First-principles data

Q: What does r2SCAN+U give for monoclinic Rb2Fe(SO4)2·6H2O [#14]?
A: The magnetisation is 0.14 T.

Q: What does r2SCAN give for orthorhombic Cr3 Mo1 V2 [#65]?
A: The magnetisation is 0.19 T and the spin polarisation at Fermi level is -57 %.

Q: What does r2SCAN+rVV10 give for tetragonal ordered BaRhSn0.5Si0.5 [#99]?
A: The magnetisation is 0.052 T and the spin polarisation at Fermi level is -39 %.

Q: What does r2SCAN give for hexagonal Rh3 Y7 [#186]?
A: The magnetisation is 0.014 T and the spin polarisation at Fermi level is 8 %.

Task: estimate the r2SCAN+U result for Eu2YbWO6 [C2/m].
Answer: magnetisation 1.19 T and spin polarisation at Fermi level 100 %

Task: estimate the r2SCAN result for cubic Ca6 O8 Pu1 [#225].
Answer: magnetisation 0.21 T

Task: estimate the r2SCAN result for cubic Co7 Fe1 [#225].
Answer: magnetisation 2.06 T and spin polarisation at Fermi level -59 %

Q: What does r2SCAN give for tetragonal Fe4 Pd5 [#139]?
A: The magnetisation is 1.34 T and the spin polarisation at Fermi level is -72 %.

Q: What does r2SCAN give for monoclinic Ca2 Ir1 O6 Rh1 [#12]?
A: The magnetisation is 0.21 T and the spin polarisation at Fermi level is -99 %.

Q: What does r2SCAN give for orthorhombic Mg14 Mn1 Zn1 [#38]?
A: The magnetisation is 0.14 T and the spin polarisation at Fermi level is -14 %.

Task: estimate the r2SCAN result for tetragonal Fe4 Ni1 Ti5 [#123].
Answer: magnetisation 0.12 T and spin polarisation at Fermi level 41 %